Within a search for hops corrected in HSE06 (with a learned potential, which alone relaxed some or all structures), GdGaO3 (Pnma) (ion: O, by: vacancy, directions: 3) (remark: here with no correction for the supercell's size) is found to have an E_m(V_O) for 3D percolation (HSE06) of 0.53 eV.

tetragonal NaTaO3 (P4/mbm) (ion: O, by: vacancy, directions: 3) was studied in a search for hops corrected in HSE06 (with a learned potential, which alone relaxed some or all structures) (remark: here with no correction for the supercell's size), where its E_m(V_O) for 3D percolation (HSE06) equals 0.50 eV.

rutile (TiO2) (ion: O, by: vacancy, directions: 3) was studied in HSE06 (on a learned potential's structures, which DFT didn't relax again where its forces were small, with any size correction from that potential's own relaxations, and in HSE06's lattice), where its E_m(V_O) for 3D percolation (HSE06) equals 1.12 eV.

Within HSE06 (on a learned potential's structures, which DFT didn't relax again where its forces were small, with any size correction from that potential's own relaxations, and in HSE06's lattice), MgNb2O6 (P-421m) (remark: here with no correction for the supercell's size) is found to have an E_m(V_O) for 3D percolation (HSE06) of 2.84 eV.

Within a search for hops corrected in HSE06 (with a learned potential, which alone relaxed some or all structures), ilmenite-type ZnGeO3 (R-3) (ion: O, by: vacancy, directions: 3) is found to have an E_m(V_O) for 3D percolation (HSE06) of 2.13 eV.